{"compound": "CuPt8", "space_group": "#139", "system": "Ni atom occupying a Pt lattice site (NiPt) (next to 2 Cu and 10 Pt), doped with 12.5% nickel", "method": "MS1", "remark": "doubtful", "net μ_spin per cell [μB]": 1.708}
{"compound": "(100) Co2SrPAs surface", "space_group": "#107", "system": "5.7 Å thick", "method": "r²SCAN", "magnetic moment [μB/atom]": 0.25}
{"compound": "InAlB4N6", "space_group": "P3m1", "system": "Ga substituting for Al, 1 in 4", "method": "PET-OMat-S (machine-learned potential)", "substitution energy [eV]": 2.13}
{"compound": "La2YSn", "space_group": "P4/mmm", "system": "neutral Y-on-Sn antisite, 32-atom cell", "method": "optB88-vdW", "D(E) averaged from about 0.4 eV below to about 0.4 eV above EF [states/eV per atom]": 1.193}
{"compound": "Al2Ga2AsSb3", "space_group": "#5", "system": "P atom occupying an As lattice site (PAs), on 1 of 4 sublattice sites", "method": "GW (G₀W₀@r²SCAN)", "computed widest band gap in the vicinity of the Fermi level [eV]": 1.398, "computed HOMO-LUMO energy gap ΔEHL [eV]": 1.398}
{"compound": "AlFe3Ge", "system": "(10-11) surface slab, thickness: approx. 8 Å, indexing: ordered cell, substitution: In for outermost Al", "method": "PBEsol", "D(E) averaged from about 0.2 eV below to about 0.2 eV above EF [states/eV per atom]": 0.778, "spin polarisation near the Fermi level [%]": -11.73, "max. atomic spin moment ms [μB]": 1.900}
{"compound": "Mo3Ta2", "space_group": "#166", "system": "neutral Ta vacancy (VTa), supercell size: 35 atoms", "method": "WC", "D(E) averaged from about 0.4 eV below to about 0.4 eV above EF [states/eV per atom]": 0.655}
{"compound": "AlCr2TiC2", "space_group": "#194", "system": "Si atom occupying a C lattice site (SiC), on 1 of 16 sublattice sites", "method": "PBEsol", "D(E) averaged from about 0.4 eV below to about 0.4 eV above EF [states/eV per atom]": 0.671, "spin polarisation near the Fermi level [%]": 9.97, "net μ_spin per cell [μB]": 8.236, "max. atomic spin moment ms [μB]": 0.813}
{"compound": "ZnMgCd6S8", "space_group": "#6", "method": "r²SCAN", "direction-averaged hole mass mh (harmonic mean) [mₑ]": 0.429}
{"compound": "HfTiC2", "space_group": "Pmmn", "system": "(100) surface, 9.5 Å film", "method": "MVS", "D(E) averaged from about 0.2 eV below to about 0.2 eV above EF [states/eV per atom]": 0.252}
{"compound": "AgCu", "space_group": "P4/mmm", "system": "(110) surface, 8.2 Å film", "method": "PBEsol", "remark": "doubtful", "D(E) averaged from about 0.2 eV below to about 0.2 eV above EF [states/eV per atom]": 0.351}
{"compound": "WRu2Ir", "space_group": "Cmcm", "method": "RPA@r²SCAN", "enthalpy of formation [eV atom⁻¹]": -0.26}
{"compound": "AgNi3Ca2Sb4", "space_group": "#115", "system": "Pt atom occupying an Ag lattice site (PtAg), on 1 of 4 sublattice sites", "method": "r²SCAN", "lattice constant a [Å]": 4.463, "lattice parameter c [Å]": 10.41, "average nearest-neighbor distance at the 4-coordinate dopant site [Å]": 2.629, "atomic volume change ΔΩ/Ω0 [%]": -0.644}
{"compound": "(11-20) VTaN surface", "space_group": "#156", "system": "4.5 Å thick", "method": "HSE06", "remark": "doubtful: it includes the strain energy of another functional's geometry", "specific surface energy [J/m²]": 2.84}
{"compound": "Zn4Hg2SeTe5", "space_group": "#156", "system": "neutral O interstitial defect (O_i), 36-atom supercell, referenced to the pure elements", "method": "r²SCAN", "formation energy E_f [eV]": -0.37}
{"compound": "Cu3LaGe2", "space_group": "#194", "method": "MACE-MPA-0 (machine-learned potential)", "volume [Å3/atom]": 17.6}
{"compound": "SnSi6C", "space_group": "#156", "system": "neutral Si vacancy (VSi) (site 2 of 6), 32-atom supercell, referenced to the pure elements", "method": "LAK", "remark": "doubtful: it includes the strain energy of another functional's geometry", "formation energy E_f [eV]": 3.51}
{"compound": "Pd6CuBi", "space_group": "P4/mmm", "method": "r²SCAN", "lattice constant a [Å]": 4.035, "lattice parameter c [Å]": 7.706}
{"compound": "PbCd2Te3", "space_group": "Pmn21", "system": "In substituting for Pb, 1 in 4", "method": "rev-vdW-DF2", "computed widest band gap in the vicinity of the Fermi level [eV]": 0.396, "computed HOMO-LUMO energy gap ΔEHL [eV]": 0.000}
{"compound": "(010) NaO surface", "space_group": "#71", "system": "14.5 Å thick", "method": "CHGNet 0.3.0 (machine-learned potential)", "specific surface energy [J/m²]": 0.33}
{"compound": "AgLaCaSi3", "space_group": "#69", "system": "Ga atom occupying a Si lattice site (GaSi) (site 1 of 2), on 1 of 12 sublattice sites", "method": "r²SCAN", "D(E) averaged from about 0.4 eV below to about 0.4 eV above EF [states/eV per atom]": 0.338}
{"compound": "(001) Cu5Pt6As surface", "space_group": "#71", "system": "17.6 Å thick", "method": "BEEF-vdW", "remark": "doubtful: it includes the strain energy of another functional's geometry", "specific surface energy [J/m²]": 1.73}
{"compound": "Cr2Al", "space_group": "P-3m1", "system": "(10-10) surface, 7.0 Å film", "method": "r²SCAN", "WF [eV]": 3.88}
{"compound": "Zr3Ti2N5", "space_group": "C2/m", "system": "Hf substituting for Zr (site 1 of 2), 1 in 15", "method": "HSE06", "substitution energy [eV]": 0.06}